First-principles data

## Ga_Mo defect 2.1 Å below the Mo(110) surface
r2SCAN+rVV10 on rescaled rev-vdW-DF2 geometries results
remark: the same calculation in rev-vdW-DF2 missed its lab check on pure metals
reaction energy of Ga-for-Mo substitution by GaH3 gas, with 3/2 H2(g) and solid Mo as by-products: -1.56 eV
segregation energy relative to the equivalent site 4.4 Å below the surface (negative if this site is favored): 0.16 eV

## substitutional O at the Mo site 4.6 Å below the Mo/Si-terminated (110) surface of tetragonal MoSi2, oxygen relaxes away from the ideal site
BEEF-vdW on rescaled rev-vdW-DF2 geometries results
remark: the same calculation in rev-vdW-DF2 missed its lab check on pure metals
substitutional formation energy E_f (μ_O from gaseous H2O minus H2, μ_Mo from bulk solid Mo): 4.16 eV

## single Cl-for-Ti substitution 4.7 Å under the terminating Si plane of C54 TiSi2(111), cell edges a₀ < b₀ < c₀, Cl sits off the site in the optimized structure
BEEF-vdW on rescaled rev-vdW-DF2 geometries results
remark: the same calculation in rev-vdW-DF2 missed its lab check on pure metals; the clean surface is partly reconstructed
substitution energy of Cl for Ti (Cl referenced to gas-phase HCl minus ½ H2, Ti to solid Ti): 6.04 eV

## As_Si in NiSi(111) (Ni/Si-terminated, site depth 0.3 Å), cell edges b₀ < a₀ < c₀
RPBE on rescaled rev-vdW-DF2 geometries results
remark: the same calculation in rev-vdW-DF2 missed its lab check on pure metals
reaction energy of As-for-Si substitution by AsH3 gas, with 3/2 H2(g) and solid Si as by-products: -0.65 eV
segregation energy relative to the equivalent site 4.9 Å below the surface (negative if this site is favored): -0.98 eV